Simulation summary

Task: estimate the LDA result for tetragonal Mg₃Cd₂ZnSe₆ (space group P4̄m2).
Answer: calculated band gap 1.30 eV

Q: What does rev-vdW-DF2 give for monoclinic Sn₃TiTeSe₇ (space group Cm)?
A: The volume is 25.9 Å³ per atom.

Task: estimate the PBEsol result for monoclinic PbSn₄HgSe₆ (space group P2/m) ((010) in-plane biaxial strain of +3%).
Answer: calculated band gap 0.00 eV

Q: What does PBEsol+DMFT give for Fe4CoSe8 (space group C2/m)?
A: The maximum long-time d-shell magnetic moment in the paramagnetic phase is 1.597 μB, the max. d-shell μ_inst is 2.291 μB and the quasi-particle mass in units of the bare band mass is 2.707.

Q: What does r²SCAN+D3(BJ) give for orthorhombic YSeCl (space group Pmmn)?
A: The formation enthalpy is -2.42 eV per atom.

Q: What does optB88-vdW give for orthorhombic ordered Y₂Si₀.₅Ge₀.₅Te (space group Imma) (Imma site ordering, fraction of unlike pairs = 46%)?
A: The calculated band gap is 0.00 eV.

Task: estimate the r²SCAN result for Sc5Ga3N8 (space group C222) (remark: doubtful).
Answer: CBM effective mass 0.42 m0

Q: What does HSE06 give for orthorhombic W₂Ru₂Cu₃Ni (space group Pmmm) (remark: doubtful: it includes the strain energy of another functional's geometry)?
A: The energy relative to the Fmmm ordering is -1.967 meV/atom.

Q: What does HSE06+D3(BJ) give for orthorhombic C₂H₆Cl₅TaTe (space group Cmc2₁) (remark: doubtful)?
A: The CBM effective mass is 4.66 m0.

Q: What does LDA (VWN) give for Rb2CaMgBi2 (space group P-4m2)?
A: The harmonic mean of the directional hole effective masses is 0.692 m0.

Q: What does SCAN0 give for monoclinic K₂LaYO₄ (space group P2/m)?
A: The strong optical absorption onset E_onset at 10 μm⁻¹ is 6.760 eV, the reflectance R at λ = 589 nm is 7.786 %, the index of refraction at 589 nm is 1.774, the k (589 nm) is 0.000, the index of refraction at 193 nm is 2.188 and the k (193 nm) is 0.040.

Q: What does r²SCAN+D3(BJ) give for monoclinic ordered Zr₀.₅Hf₀.₅S₁.₅Se₀.₅ (space group Cm)?
A: The harmonic mean of the directional hole effective masses is 0.335 m0.

Task: estimate the PBEsol+D3(BJ) result for Ba2SrS3 (space group P-3m1).
Answer: bulk elastic modulus 55 GPa

Task: estimate the LDA result for orthorhombic HfGeSeTe₃ (space group Cmc2₁).
Answer: calculated smallest valence-to-conduction band gap at the same k-point 0.526 eV

Q: What does r²SCAN+D3(BJ) give for tetragonal cadmium diarsenide (space group I4₁22) ((110) in-plane biaxial strain of +1%)?
A: The strong optical absorption onset E_onset at 10 μm⁻¹ is 1.820 eV, the reflectance R at λ = 589 nm is 43.29 %, the index of refraction at 589 nm is 4.656, the k (589 nm) is 0.922, the index of refraction at 193 nm is 1.243 and the k (193 nm) is 2.234.

Q: What does PBEsol give for orthorhombic Ti₃TaMn₄ (space group Fmmm)?
A: The cell length a is 5.927 Å, the b-axis length is 8.383 Å, the length of lattice vector c is 16.76 Å, the density is 8.681 g cm⁻³ and the ⟨dNN⟩ is 2.560 Å.

Q: What does SCAN+rVV10 give for HSbTe2 (space group C2/m)?
A: The median photon energy hν for optical transitions is 2.656 eV.

Q: What does SCAN+rVV10 give for hexagonal MgCdZnS₃ (space group P6₃mc)?
A: The volume is 22.1 Å³ per atom.

Q: What does r²SCAN give for orthorhombic AlBiSe (space group Cmc2₁)?
A: The density of states within about 0.2 eV of the Fermi energy is 0.152 states/eV per atom.

Task: estimate the vdW-DF-cx result for monoclinic ZrTi₂Se₆ (space group C2/m) (remark: doubtful: it includes the strain energy of another functional's geometry).
Answer: formation enthalpy -1.26 eV per atom

Task: estimate the GW (G0W0 from HSE06) result for monoclinic CsNa₂TaSe₃O (space group Cm).
Answer: calculated smallest valence-to-conduction band gap at the same k-point 4.641 eV

Q: What does r²SCAN give for orthorhombic Ti₂Ni₃ (space group Cmcm)?
A: The formation enthalpy is -0.42 eV per atom.

Q: What does r²SCAN+D3(BJ) give for Nb3S5Se (space group P3m1) (on the lattice of Re3S5Se)?
A: The ⟨dNN⟩ is 2.465 Å and the mean distance between the niobium site and the 6 closest atoms is 2.474 Å.

Task: estimate the PBEsol result for tetragonal Nb₃Cr₅C₄ (space group P4mm) (AFM, alternating (110) planes).
Answer: net magnetization 0.00 μB per atom

Task: estimate the mBEEF result for BaCaBi (space group P4/nmm).
Answer: density of states within about 0.2 eV of the Fermi energy 1.488 states/eV per atom

Task: estimate the WC result for Tl2SnCl6 (space group Fm-3m).
Answer: CBM effective mass 0.42 m0

Task: estimate the PET-MAD-S 1.6 (machine-learned potential) result for orthorhombic ordered MgS₀.₆Se₀.₄ (space group Immm).
Answer: formation enthalpy -1.60 eV per atom

Task: estimate the PET-OMat-S (machine-learned potential) result for monoclinic HgPbMg₂Te₄ (space group C2/m).
Answer: formation enthalpy -0.47 eV per atom

Task: estimate the PET-OMAD-S (machine-learned potential) result for orthorhombic TiAl₃Cu₁₂ (space group Fmm2) ([100] axis strained uniaxially by +1%).
Answer: E(ε) − E(0) 0.733 meV/atom and tension-positive uniaxial stress 1.963 GPa

Q: What does SOGGA give for orthorhombic PtCo₅Al₆ (space group Cmmm) (under 8 GPa)?
A: The net magnetization is 0.10 μB per atom.

Q: What does GFN1-xTB (tight binding) give for tetragonal ordered Ge₀.₈₇₅Si₀.₁₂₅ (space group P4̄m2) ((001) in-plane biaxial strain of -2.4%)?
A: The E(ε) − E(0) is 9.453 meV/atom and the half-trace of the in-plane stress tensor (compression negative) is -2.566 GPa.

Task: estimate the HSE06+D3 result for orthorhombic fluorine (space group Cmce) (under 4 GPa).
Answer: cell length a 4.691 Å, b-axis length 3.186 Å, length of lattice vector c 6.352 Å, density 2.659 g cm⁻³, ⟨dNN⟩ 1.387 Å and distance from fluorine to the closest atom in its first coordination shell 1.387 Å
Measurements on F2 (solid) at ambient pressure find a density of 1.9 g/cm³.